r2SCAN meta-GGA predicts that Ba2AgIn4Sn3 [P-4m2] has a reflectivity at 450 nm of 59 %, a reflectivity at 550 nm of 58 %, a reflectivity at 633 nm of 55 % and a reflectivity at 650 nm of 55 %.
r2SCAN meta-GGA predicts that NaTl2GdF6 [I4/m] has an average QTAIM atomic volume of Na of 7.8 Å³, an average QTAIM atomic volume of Tl of 28.7 Å³, an average QTAIM atomic volume of Gd of 14.1 Å³ and an average QTAIM atomic volume of F of 15.8 Å³.
r2SCAN meta-GGA predicts that CuNiRhS4 [Imma] has a magnitude of the Ni quadrupole coupling constant of 10.3 MHz, a highest zero-field quadrupole resonance frequency of the Ni nuclei of 5.25 MHz, a zz component of the Rh electric-field-gradient tensor in its principal axis system of -3.90 ×10²¹ V/m² and a η of the EFG at Rh of 0.50.
r2SCAN meta-GGA predicts that Y10Ga3Te3 [P-62m] has an average QTAIM atomic volume of Y of 20.4 Å³, an average QTAIM atomic volume of Ga of 36.4 Å³ and an average QTAIM atomic volume of Te of 38.1 Å³.
r2SCAN shifted to the HSE06 gap+SOC predicts that tetragonal BiOCl [P4/nmm] has a direct absorption onset at α = 1 μm⁻¹ of 3.86 eV, a calculated blueshift of the absorption onset from the bandgap of 0.62 eV, a direct absorption onset at α = 10 μm⁻¹ of 4.29 eV, an optical absorption coefficient for vertical transitions at a wavelength of 589 nm of 0.00 per μm and a theoretical maximum power conversion efficiency of a 0.5 μm thick solar cell from direct absorption of 0.2 %.
r2SCAN meta-GGA predicts that Ca4Cd3In [I4/mmm] has a heat of formation of -0.44 eV per atom.
r2SCAN meta-GGA predicts that KPdIrO6 [P312] has an unsigned on-site spin magnetic moment (Ir, w/ SOC) of 0.59 μB and a total spin moment (SOC included) of 1.80 μB per formula unit.
r2SCAN meta-GGA predicts that RhPdPt2 [P4/mmm] has a net magnetization of 0.38 T and a spin polarization at the Fermi level of -23 %.
r2SCAN+SOC predicts that C18H36B20Cu2 [P-1] has a spin-orbit-induced spin splitting in the valence band of 0.00 meV, a k-linear spin-splitting coefficient of the valence band of 0.00 eV Å, a spin splitting Δ_CB of 0.00 meV and a spin-splitting parameter α of the conduction band of 0.00 eV Å.
r2SCAN meta-GGA gives Ni3Pt7 [C2/m] a volume dependence of the magnetic moment, ∂ln m/∂ln V of 0.86 and a B of 233 GPa.
r2SCAN+rVV10 gives BaPbCl4 [P4/mmm] a nearest-neighbour bond length d(Pb–Cl) of 3.04 Å and a nearest-neighbour bond length d(Ba–Cl) of 3.13 Å.
r2SCAN meta-GGA predicts that SrMnSn [P4/nmm] has a Pugh's ratio B/G of 1.40, a longitudinal elastic wave velocity (v_l) of 4.01 km/s, a speed of sound (transverse waves) of 2.43 km/s, a Debye velocity of 2.68 km/s, a θ_Debye of 263 K and a minimum lattice thermal conductivity of 0.53 W/m-K.
r2SCAN meta-GGA gives SrBiPtO6 [P312] a site-averaged Pt spin moment (incl. induced contributions) of 1 μB.
r2SCAN meta-GGA gives BaMg2H6 [P4/mmm] a ΔE_hull of 36 meV per atom, an E_coh of 2.57 eV per atom and a mass density of 2.56 g/cc.
r2SCAN meta-GGA predicts that Ti8Bi2Te [C2/m] has an orbital-resolved DOS at E_F for Ti 3d (eV⁻¹ per Ti atom) of 0.76, an orbital-resolved DOS at E_F for Bi 6s (eV⁻¹ per Bi atom) of 0.016, an orbital-resolved DOS at E_F for Bi 6p (eV⁻¹ per Bi atom) of 0.064, an orbital-resolved DOS at E_F for Te 5s (eV⁻¹ per Te atom) of 0.007 and an orbital-resolved DOS at E_F for Te 5p (eV⁻¹ per Te atom) of 0.038.
r2SCAN+rVV10 gives Hg2SeBrCl [C2/m] a heat of formation of -0.52 eV per atom.